Simulation summary

crystal  space group  case  theory  remark  tensile surface stress averaged over directions [N/m]
antifluorite Na2Te  -  (110)-oriented surface, Na2Te-terminated, with Na2Te beneath  r2SCAN+rVV10  -  0.0
Ta3Si2  #127  (110)-oriented surface, terminated by half a plane of Ta2Si2, with Si beneath  r2SCAN  -  2.9
Zr5Pb3O  #193  (11-22)-oriented surface, Zr2Pb-terminated, with 2 Pb beneath  r2SCAN  -  1.7
BiCuOSe  P4/nmm  (101) surface, ending in Bi over CuO  r2SCAN  -  0.4
K2TiF6  #164  (10-10)-oriented surface, K-terminated, with F beneath  r2SCAN  -  0.1
NpAl2  #227  (100)-oriented surface, terminated by half a plane of Al, with Np beneath  r2SCAN  -  1.5
NiTi3S6  #148  (11-26)-oriented surface, terminated by 3 S, with NiTi3 beneath  r2SCAN  -  -0.1
Ca2Pd2Al  C2/c  (001) surface, ending in half a plane of Al over Ca  r2SCAN  -  1.1
SrIrPtSn2  #129  (100)-oriented surface, SrIrPtSn2-terminated, with SrIrPtSn2 beneath  r2SCAN  -  1.4
MgZnO2  #156  (11-20)-oriented surface, MgZnO2-terminated, with MgZnO2 beneath  r2SCAN  -  -0.4
Fe3Ge4  #12  (31-2)-oriented surface, Ge-terminated, with Fe beneath  r2SCAN  -  0.2
Heusler Ni2NbGa  Fm-3m  (111) surface, ending in half a plane of Ga over Ni  r2SCAN  -  1.4
HfCuSiAs  #129  (101)-oriented surface, As-terminated, with CuSi beneath  r2SCAN  -  1.7
HgZn3S4  Pmn21  (110) surface, ending in S over Zn and S  r2SCAN  -  0.1
Mg4Ag3  #139  (001)-oriented surface, Mg-terminated, with Ag beneath  r2SCAN  -  0.6
Fe6Ge5  #12  (021)-oriented surface, terminated by 3 Ge, with 2 Fe beneath  r2SCAN  -  1.7
CuGaSeS  #9  (010)-oriented surface, Cu-terminated, with GaSeS beneath  r2SCAN  -  0.4
MgB2C2  #64  (112)-oriented surface, terminated by half a plane of B4C2, with C beneath  r2SCAN  -  0.1
CdInPS  #160  (11-20)-oriented surface, CdInPS-terminated, with CdInPS beneath  r2SCAN+rVV10  -  0.3
Ca3CrN3  Cmcm  (010) surface, ending in Ca over Ca2N3  r2SCAN  The ionisation energy lies outside the usual range, so it may be wrong  1.4
Ca6Ga2O  #14  (10-1)-oriented surface, Ca-terminated, with Ca and Ca beneath  r2SCAN  -  0.9
shandite Rh3Sn2S2  -  (10-11)-oriented surface, terminated by half a plane of RhSn, with S beneath  r2SCAN  -  1.4
BaZnSn  #194  (10-10)-oriented surface, terminated by Zn (out of ZnSn), with Sn (out of ZnSn) and 2 Ba beneath  r2SCAN  -  0.2
Mg5In5Ga2  #12  (31-3)-oriented surface, Mg5In5Ga2-terminated, with Mg5In5Ga2 beneath  r2SCAN  -  1.2